Simulation summary

- W5Mo4 (C2/m): DFT-r2SCAN N(EF) including spin-orbit coupling 0.43 per eV per atom
- Ag2AuGa (P4/mmm): DFT-r2SCAN N(EF) including spin-orbit coupling 0.30 per eV per atom